Crystal  Space group  System  Method  Remark  Enthalpy of formation [eV atom⁻¹]  measured
trigonal InGa2As3  P3m1, #156  -  GGA-PBEsol  -  -0.24  -
trigonal ZrMoCN  P3m1, #156  -  SCAN  doubtful: it includes the strain energy of another functional's geometry  -0.51  -
trigonal Zr4Al2CN  P-31m, #162  -  BLYP  doubtful: it includes the strain energy of another functional's geometry  -0.97  -
trigonal HfCrN2  P3m1, #156  -  GGA-PBEsol  -  -0.96  -
trigonal ordered WS1.5Te0.5  P-3m1, #164  5% unlike-species pairs, P3m1 ordering  r2SCAN meta-GGA  doubtful: it includes the strain energy of another functional's geometry  -0.62  -
monoclinic PtNi3  C2/m, #12  moments aligned ferromagnetically  AM05  -  -0.02  -
orthorhombic InHg3O2  Pmma, #51  -  GGA-PBE  -  -0.19  -
cubic Li3La  Fm-3m, #225  -  r2SCAN meta-GGA  -  0.19  -
rhombohedral BiSb3S6  R3m, #160  -  PET-OMAD-S+D3(BJ) (machine-learned potential)  -  -0.40  -
tetragonal osmium sesquisilicide  P-4c2, #116  -  GGA-PBEsol  -  -0.48  Os2Si3 (Pbcn): formation enthalpy -49.5 kcal/mol, or -0.429 eV/atom (298 K)
trigonal HgCd3S3Se  P3m1, #156  -  PBEsol+SOC  doubtful: it includes the strain energy of another functional's geometry  -0.49  -
Pb2Si3CGe4  R3m  -  GGA-PBE  -  0.50  -